Simulation summary

Crystal; Symmetry; Method; Computed min. direct gap [eV]
GeSi2N4; Cc; mBJ; 4.766